First-principles data

| Formula | Space group | System | Method | Remark | Result |
|---|---|---|---|---|---|
| monoclinic ZrO2 | P21/c | interstitial H next to interstitial H, charge +1, spin 1/2, about C1 symmetry, nucleus: Zr with 7 O at 2.05 to 2.29 Å, 3.32 Å from the atom with the most spin | DD-PBE0 on HSE06 geometries | not checked against measurements; this charge is never the stable one | quadrupolar coupling constant of ⁹¹Zr -21.7 MHz |
| HZO | Pc, #7 | missing Zr atom (VZr), polar orthorhombic phase, Hf and Zr in alternate (001) planes, charge -3, spin 1/2, about C1 symmetry, nucleus: Zr with 7 O at 2.01 to 2.28 Å, 2.13 Å from the atom with the most spin | PBEsol on HSE06 geometries | this charge is never the stable one | quadrupolar coupling constant of ⁹¹Zr 29.9 MHz; local spin population from Voronoi analysis -0.011 electrons |